DFT results

[HSE06+D3] H2SeTeTl2 (P-1): formation energy referenced to the P-1 phases of TlHSe and TlHTe = 4.554 meV/atom